At the r²SCAN level, Sb on the Si site at the coincidence interface between tetragonal MoSi2(110) and Ta-terminated TaN(0001) in the WC structure (0.71 nm² of interface per solute atom, surface cell ratio 4:9, relative rotation 0.1°, residual TaN strain 2.8% / 2.5%) (remark: not checked against measurements; an idealized interface, with no sites tried inside the TaN; the host has moments that may be an artifact; the conductor would break within itself first) shows a surface segregation energy of a substitutional solute from bulk MoSi2 onto the MoSi2 fracture surface (< 0 when bound) of -2.56 eV.